rev-vdW-DF2 gives the band of the bend of OH bonded to Si (mixed with the Si-O stretch of OH bonded to Si; motion of the slab's own bonds; the 2nd highest in wavenumber of 3 such; one mode per cell) at the reacting site before the step Hf-O-H* + TiCl4 → Hf-O-TiCl3* + HCl (earlier: HfCl4 binds at O-H and loses Cl as HCl, then H2O replaces the grafted group's Cl with OH, releasing HCl (three times)) on OH-terminated α-cristobalite SiO<sub>2</sub>(101) with 4.9 single Si-OH groups per nm² (1.6 nm² cell) (remark: not checked against measurements) a per-cell infrared absorption intensity for light polarized normal to the surface of 3.3 km/mol.
rev-vdW-DF2 gives the band of the rock of GeH2 bonded to two Ge (mixed with the rock of GeH3 bonded to Ge; one mode per cell) at the reacting site after the step Ge2H6(g) → Ge2H5* + H* (at the two atoms of one dimer (bare Ge and bare Ge)) on otherwise H-covered Si(001)-2×1 (2.4 nm² cell) (remark: not checked against measurements; the product may have lower forms) a per-cell infrared absorption intensity for light polarized normal to the surface of 1.0 km/mol.
DFT (PBEsol) predicts that the band of the O-H stretch of weakly hydrogen-bonded OH bonded to two Hf (the higher in wavenumber of 2 such; one mode per cell) at the reacting site before the step O-HfCl3* + H2O → O-HfCl2(OH)* + HCl (earlier: HfCl4 binds at O-H and loses Cl as HCl) on a-HfO<sub>2</sub> with 6.7 surface OH sites per nm² (1.2 nm² cell) (remark: not checked against measurements; one small patch, and a learned potential made the glass) has a per-cell infrared absorption intensity for light polarized normal to the surface of 1.2 km/mol.
rev-vdW-DF2 predicts that the band of the N-H stretch of hydrogen-bonded NH2 bonded to Si (the lower in wavenumber of 2 such; one mode per cell) at the reacting site after the step N-HfCl(NH2)2* + NH3 → N-Hf(NH2)3* + HCl (earlier: HfCl4 binds at N-H and loses Cl as HCl, then NH3 replaces the grafted group's Cl with NH2, releasing HCl (twice)) on β-Si<sub>3</sub>N<sub>4</sub>(0001) with surface densities of 6.0 nm⁻² for NH<sub>2</sub> and 6.0 nm⁻² for NH (1.5 nm² cell) (remark: not checked against measurements; the product may have lower forms) has a per-cell infrared absorption intensity for light polarized normal to the surface of 100 km/mol.